* Sr3CdTa2O9 [P-3m1]: r2SCAN ΔH_f -3.0 eV atom⁻¹
* SrSn(CO3)2 [R3m]: r2SCAN ΔH_f -1.9 eV atom⁻¹
* Cs3LiHf4S10 [Cm]: r2SCAN+rVV10 ΔH_f -1.8 eV atom⁻¹
* tetragonal Hf3TaAg2 [P4mm]: r2SCAN ΔH_f 0.0 eV atom⁻¹